Computed values

GW (G0W0@HSE06) gives ordered CdS0.25Se0.75 in Pm ((001)-plane biaxial strain: +1.6%, cell clamped out of plane) a computed band gap of 1.6 eV.
r2SCAN meta-GGA predicts that Ag2BeGeTe4 in I-42m has a volume of 29 Å³/atom.